formula; space group; method; remark; result
CuHoO3; Pbcm, orthorhombic; DFT (r2SCAN); 4f levels left out; "energy above hull 9 meV/atom; density 7.75 g/cm³"
SeS (selenium monosulfide); C2, monoclinic; hybrid DFT (HSE06); -; theoretical band gap 2.2 eV
AgP2 (silver diphosphide); P2_1/c, monoclinic; r2SCAN + spin-orbit coupling; -; "valence spin splitting 0.00 meV; valence spin splitting coefficient α 0.00 eV Å; conduction spin splitting 0.00 meV; conduction spin splitting coefficient α 0.00 eV Å"
AgRb2H3; Fmmm, orthorhombic; r2SCAN+rVV10; -; formation energy -0.1 eV per atom